## MnTiO4 in I41md
r²SCAN results
mass density: 4.71 g cm⁻³
E_hull (compound itself excluded from the hull): 27 meV per atom
cohesive energy (E_coh): 5.85 eV atom⁻¹

## cadmium pyroantimonate in Fd-3m, No. 227
G0W0 with the Wannier-Mott model (from r2SCAN) results
remark: estimated for the indirect exciton, with the direct one at 2.59 eV, and with the binding by the Wannier-Mott model
computed optical gap E_opt from G_0W_0 plus the Bethe-Salpeter equation: 2.45 eV

## ScGa3N4 in Pmn2_1, No. 31
r²SCAN results
heat of formation: -0.92 eV atom⁻¹

## Au2HfS3 in R-3m
r2SCAN+rVV10 results
magnetization M: 0.00 μ_B/atom

## Ni5SiB2 in I4/mcm, No. 140, (211) surface, non-spin-polarized
r²SCAN results
specific surface energy: 2.16 J/m^2

## MnIn2GaO6 in P-6m2, transition: Néel
HSE06 fit to orders results
Curie-Weiss temperature from HSE06 energy mapping: -556 K

## Ni4Pd4Cu in I4/mmm
r²SCAN results
cell volume per atom: 12.7 Å^3/atom

## Cu4MgO3 in Ima2, No. 46
r²SCAN results
heat of formation: -1.01 eV atom⁻¹

## Na3Ni(AsO4)(CO3) in P2_1/m, No. 11
HSE results
computed band gap: 5.23 eV

## AgSbTeO6 in Imma, No. 74, (011) surface
r²SCAN results
specific surface energy: 1.06 J/m^2

## SrCuIn5 in P4/mmm, No. 123
r²SCAN results
mass density: 6.91 g cm⁻³
E_hull (compound itself excluded from the hull): 71 meV per atom
cohesive energy (E_coh): 2.77 eV atom⁻¹
DOS at EF: 0.46 per eV per atom

## BiNi3O6 in Pc
r2SCAN+U+rVV10 results
heat of formation: -1.06 eV atom⁻¹